Computed values

At the B3LYP level, Cu2SiSe3 (Cc) shows a net spin moment of 0.0 μ_B/atom. At the DFT (r2SCAN) level, Y3CuSiSe7 (P6_3) shows a net spin moment of 0.0 μ_B/atom. According to r²SCAN+rVV10, SnTe3 (P4/mmm) has a net spin moment of 0.0 μ_B/atom. According to DFT (r2SCAN), In4C3 (R-3m) has a net spin moment of 0.0 μ_B/atom. According to hybrid DFT (HSE06), Cu4ZrSe4 (I-42m) has a net spin moment of 0.0 μ_B/atom. At the DFT (r2SCAN) level, CsIn3O5 (Pnma) shows a net spin moment of 0.0 μ_B/atom. At the DFT (r2SCAN) level, AlTiN2 (P4/mmm) shows a net spin moment of 0.0 μ_B/atom. At the optB86b-vdW level, ZrBi2H (R3m) shows a net spin moment of 0.0 μ_B/atom. At the r²SCAN+rVV10 level, rock-salt HfC (Fm-3m) shows a net spin moment of 0.0 μ_B/atom. According to DFT (r2SCAN), CaPdIn4 (Pmma) has a net spin moment of 0.0 μ_B/atom. At the r²SCAN+rVV10 level, Li2SnSiS4 (I-42m) shows a net spin moment of 0.0 μ_B/atom. According to r²SCAN+rVV10, Y4As3S (I4/mmm) has a net spin moment of 0.0 μ_B/atom. According to r²SCAN+rVV10, CaCd4Te5 (I-4m2) has a net spin moment of 0.0 μ_B/atom. According to r²SCAN+rVV10, PrScO3 (Pnma) (remark: 4f moments left out) has a net spin moment of 0.0 μ_B/atom. According to r²SCAN+rVV10, RaAg2GeS4 (I222) has a net spin moment of 0.0 μ_B/atom. According to DFT (r2SCAN), ScZr4N (C2/c) has a net spin moment of 0.0 μ_B/atom. At the DFT (r2SCAN) level, Li4TiS4 (I-42m) shows a net spin moment of 0.0 μ_B/atom. According to DFT (r2SCAN), Zr2CO (C2/c) has a net spin moment of 0.0 μ_B/atom. At the DFT (r2SCAN) level, Ag8In (I4/mmm) shows a net spin moment of 0.0 μ_B/atom. According to r²SCAN+U, Fe21O23 (P1) has a net spin moment of 0.0 μ_B/atom. At the DFT (r2SCAN) level, Ni5Zn2Si (I4/mmm) shows a net spin moment of 0.0 μ_B/atom. According to r²SCAN+rVV10, Zn2Si2AsP3 (C2) has a net spin moment of 0.0 μ_B/atom. At the r²SCAN+rVV10 level, Mg(SH)I (P6_3mc) shows a net spin moment of 0.0 μ_B/atom. According to r²SCAN+U, CaCoTi(AsO4)3 (R3c) has a net spin moment of 0.0 μ_B/atom. At the DFT (r2SCAN) level, CuGe2As3 (Cc) shows a net spin moment of 0.0 μ_B/atom. At the DFT (r2SCAN) level, ZrW7 (P4/mmm) shows a net spin moment of 0.0 μ_B/atom. As measured, Co2MnGe (Fm-3m) has a saturation moment per atom of 1.28 μB. According to DFT (r2SCAN), Co2MnGe (Fm-3m) has a net spin moment of 1.3 μ_B/atom. At the DFT (r2SCAN) level, CuAsO4 (Cmcm) shows a net spin moment of 0.0 μ_B/atom. At the DFT (r2SCAN) level, Ba5Ir6O18 (Im-3) shows a net spin moment of 0.0 μ_B/atom. At the DFT (r2SCAN) level, TmTa2N4 (Cmcm) (remark: 4f moments left out) shows a net spin moment of 0.0 μ_B/atom. At the DFT (r2SCAN) level, NdCo2AsN (Cmcm) (remark: 4f moments left out) shows a net spin moment of 0.0 μ_B/atom. According to DFT (r2SCAN), Mg2GaCr3S8 (R-3m) has a net spin moment of 0.0 μ_B/atom.